* ordered SrSe₀.₅S₀.₅(110) slab (No. 123), 12.4 Å film: HSE06@PBE electron affinity (EA) 1.8 eV
* VF₄, freestanding sheet: PBE+U electron affinity (EA) 6.3 eV